At the DFT-r2SCAN level, an In atom (bonded to 5 O at 2.07 to 2.15 Å) (the lower in coupling of 2 such) in amorphous In-Zn oxide (In:Zn = 5:1) (defect-free, quenched sample 4) (remark: such values missed their lab check, which had only other elements; a learned potential made the glass) shows a ¹¹⁵In NMR quadrupolar coupling parameter C_Q of -102 MHz and an asymmetry ηQ of the quadrupole coupling tensor of 0.75.

According to LAK on r2SCAN geometries, an In atom (bonded to 6 O; 3.58 Å from the defect) at interstitial H (charge -1; as a hydroxyl; nearest metals Zn at 2.4 Å, In at 2.6 Å, Ga at 2.6 Å, In at 2.7 Å and In at 2.9 Å) in a-In–Ga–Zn–O with cation ratio In:Ga:Zn = 3:1:1 (remark: such values missed their lab check, which had only other elements; a learned potential made the glass; metals trap two of the electrons, and in HSE06 such forms are almost never as stable as charge +1; includes a lasting rearrangement of the glass) has a ¹¹⁵In NMR quadrupolar coupling parameter C_Q of -196 MHz.

At the DFT-r2SCAN level, an In atom (bonded to 4 O; 2.78 Å from the defect) at interstitial H (charge -1; as H on metal; nearest metals In at 1.9 Å, In at 2.8 Å, In at 2.8 Å, In at 3.1 Å and In at 3.5 Å) in amorphous In₂O₃ (a-In₂O₃) (remark: such values missed their lab check, which had only other elements; a learned potential made the glass; usually not the lowest form at this charge; the sign means little, as η is near 1) shows a ¹¹⁵In NMR quadrupolar coupling parameter C_Q of -289 MHz and an asymmetry ηQ of the quadrupole coupling tensor of 0.90.

At the LAK on r2SCAN geometries level, an In atom (bonded to 5 O; 3.84 Å from the defect) at interstitial H (charge -1; as a hydroxyl; nearest metals In at 2.4 Å, Ga at 2.6 Å, In at 2.6 Å, In at 2.7 Å and In at 2.8 Å) in indium gallium oxide (amorphous, 3 In per 1 Ga) (remark: such values missed their lab check, which had only other elements; a learned potential made the glass; it may ionize in a larger cell; metals trap two of the electrons, and in HSE06 such forms are almost never as stable as charge +1) shows a ¹¹⁵In NMR quadrupolar coupling parameter C_Q of 203 MHz.

At the LAK on r2SCAN geometries level, an In atom (bonded to 6 O; 3.24 Å from the defect) at an O vacancy holding one H (charge +1; as H on metal; the missing O was bonded to 2 In and 1 Ga; nearest metals In at 1.9 Å, Ga at 2.0 Å, In at 2.5 Å, In at 3.4 Å and In at 3.4 Å) in indium gallium oxide (amorphous, 2 In per 1 Ga) (remark: such values missed their lab check, which had only other elements; a learned potential made the glass) shows a ¹¹⁵In NMR quadrupolar coupling parameter C_Q of -56 MHz.

At the LAK on r2SCAN geometries level, an In atom (bonded to 6 O; 3.47 Å from the defect) at interstitial H (charge -1; as H on metal; nearest metals In at 1.8 Å, In at 2.2 Å, Zn at 2.8 Å, In at 3.2 Å and Ga at 3.4 Å) in amorphous In-Ga-Zn oxide (In:Ga:Zn = 3:2:1) (remark: such values missed their lab check, which had only other elements; a learned potential made the glass; usually not the lowest form at this charge) shows a ¹¹⁵In NMR quadrupolar coupling parameter C_Q of 249 MHz.

At the HSE06 on r2SCAN geometries level, an In atom (bonded to 6 O at 2.11 to 2.33 Å) in indium zinc oxide (amorphous, 2 In per 1 Zn) (defect-free quenched configuration #4) (remark: such values missed their lab check, which had only other elements; a learned potential made the glass) shows a ¹¹⁵In NMR quadrupolar coupling parameter C_Q of 87 MHz.